Simulation summary

compound; system; functional; remark; result
hydroxylated α-cristobalite SiO₂(101) with 4.9 single silanols per nm²; "reaction O-Hf(MeCp)2(OMe)* + H2O → O-Hf(MeCp)(OH)(OMe)* + MeCpH (co-reactant's ligand exchange; following O-H* + Hf(MeCp)2Me(OMe) → O-Hf(MeCp)2(OMe)* + CH4; the grafted Hf is bonded to one O of the surface), 1.63 nm² cell"; RPBE//r2SCAN+rVV10; "r2SCAN+rVV10 missed its lab check on barriers; a higher saddle may lie on the way"; "activation barrier, largest rise from a minimum to a saddle 1.15 eV; transition state energy with respect to the isolated reactants 0.79 eV; Ea,rev (largest minimum-to-saddle rise) 1.35 eV"
Ge(111), with one H on each top Ge atom; etch step (*Ge)Si(OH)3 + HCl(g) → *GeH + SiCl(OH)3(g) (HCl breaking the last Si-Ge back bond), 1.25 nm² cell; rev-vdW-DF2//r2SCAN+rVV10; r2SCAN+rVV10 missed its lab check on barriers; "reaction barrier measured from the adsorbed initial state 1.10 eV; barrier height relative to the separated reactants 0.74 eV; activation energy of the reverse reaction starting from the adsorbed products 1.51 eV"